Simulation summary

rev-vdW-DF2//r²SCAN+rVV10 run on β-ZrF4(-111) surface, reaction Zr* + 4 F* + 4 HBr(g) → Zr vacancy + ZrBr4(g) + 4 HF(g) at a top Zr atom (originally bonded to 6 F), 1.80 nm² slab cell (remark: r2SCAN+rVV10 missed its lab check on which materials etch) finished: overall reaction energy per atom removed = 2.87 eV
rev-vdW-DF2//r²SCAN+rVV10 run on (11-20) facet of α-AlF3, reaction Al* + 3 F* + SiI4(g) → Al vacancy + AlF2I(g) + SiFI3(g) at a top Al atom (originally bonded to 5 F), 1.39 nm² slab cell (remark: r2SCAN+rVV10 missed its lab check on which materials etch) finished: overall reaction energy per atom removed = 3.37 eV